Simulation summary

[DFT (PBEsol)] Ag₄Mg₂InGa (space group P4/mmm): volume = 17.5 Å³/atom
[DFT (r2SCAN)] ordered Sc₀.₇₅Al₀.₂₅N (space group Pm3̄m), biaxially strained by +1.5% in the (001) plane: energy relative to the unstrained cell = 6.379 meV/atom, mean in-plane stress, positive in tension = 6.350 GPa